## Cu₂GeHgS₂SeTe in Cm
HISS+SOC results
theoretical Eg^dir: 1.014 eV

## NiOs₂PdSn₄Ta₄ in I-4
HSEsol results
theoretical bandgap: 0.84 eV

## ordered ZrGe₀.₅Si₀.₅O₄ in I-4
r²SCAN results
harmonic average of the effective mass of holes over crystal directions: 1.567 m₀

## Al₄AsGa₃P₆ in R3m
evGW0@PBEsol results
theoretical Eg^dir: 2.531 eV